DFT results

rSCAN gives Cu2AgSn (Fm-3m, #225) an electronic DOS in a window of about ±0.2 eV centered on the Fermi energy of 0.208 states/eV per atom and an average v_F of 12.88 10⁵ m/s.

As measured, CoCr2O4 (cubic, Fd-3m) has a density of 5.14 g/cm³. PBE predicts that cobalt(II) chromite (CoCr2O4) (F-43m, #216) has a ρ_calc of 5.122 g/cm³, a mean nearest-neighbor separation of 1.984 Å, a unit-cell parameter a of 8.380 Å and an average nearest-neighbor distance at the 6-coordinate Cr site of 2.005 Å.

rVV10 predicts that B2NP (P-6m2, #187) has a bulk modulus K of 88 GPa.

PET-MAD-S 1.6 (machine-learned potential) predicts that Zr2PtNiSn2 (R3m, #160) (uniaxial [1-100] strain of +3%) has a strain energy of 8.265 meV per atom and a stress along the uniaxial loading direction (positive for tension) of 4.267 GPa.